DFT results

compound, symmetry, functional, result
Sm₃Co₃Ga, Cmcm, r²SCAN, total mag. moment w/o 4f contribution 0.00 μB per formula unit
SrCaPb, Pnma, r²SCAN, density-of-states mass of conduction electrons 0.42 m_0; Nc at 300 K 6.8e+18 cm⁻³; energy separation between the two lowest conduction bands 0.23 eV; hole effective mass 0.43 m_0; hole density-of-states effective mass 0.94 m_0; Nv at 300 K 2.3e+19 cm⁻³
CdFeNpO₆, P4₂nm, r2SCAN+U, magnetic moment per atom 0.0 μ_B/atom
Rb₄U₃O₁₀, Cmmm, r2SCAN+U shifted to the HSE06 gap, index of refraction along a at a wavelength of 589 nm 2.01; refractive index along the b axis at 589 nm 2.02; index of refraction along c at a wavelength of 589 nm 2.01
Fr₂Li₂CoO₄, P1̄, HSE, calculated VBM–CBM gap 3.2 eV
K₃NiO₂, P4₂/mnm, r²SCAN, single-crystal elastic constant C11 68.6 GPa; single-crystal elastic constant C12 41.7 GPa; single-crystal elastic constant C13 19.1 GPa; single-crystal elastic constant C33 37.4 GPa; single-crystal elastic constant C44 8.8 GPa; single-crystal elastic constant C66 33.8 GPa
CsMoCl₆, R3m, r2SCAN+U+rVV10, Curie temperature 9.8 K; mean-field transition temperature TMF 13 K; paramagnetic Curie temperature θp 13 K; magnon bandwidth 10 meV; quadratic spin-wave dispersion coefficient 51 meV Å²; exchange stiffness constant Aex 0.08 pJ/m
La₂Mn₃Sn₅, Ibam, r²SCAN, bandgap calculated with spin–orbit coupling (SOC) 0.00 eV
C₂₁H₁₄F₂O₂, P1̄, r2SCAN+rVV10 shifted to the HSE06 gap, index of refraction at 589 nm for light polarized 47° from the c-axis 1.65; index of refraction at 589 nm along a principal axis tilted 51° from a 1.88; index of refraction at 589 nm for light polarized 43° from the c-axis 2.33
NbO₂F, Cc, r²SCAN, mean atoms-in-molecules (AIM) basin volume for Nb 9.2 Å3; mean atoms-in-molecules (AIM) basin volume for O 16.3 Å3; mean atoms-in-molecules (AIM) basin volume for F 15.1 Å3
Ta2WBe2, P4/mbm, r²SCAN, 5d-projected local density of states at the Fermi level per eV per tantalum atom 0.46; 5d-projected local density of states at the Fermi level per eV per tungsten atom 0.55
Li₄CrVO₆, C2, r2SCAN+U shifted to the HSE06 gap, "RI (λ = 589 nm, ⊥ ab plane) 2.25; refractive index along the b axis at 589 nm 2.53; index of refraction along a at a wavelength of 589 nm 2.58"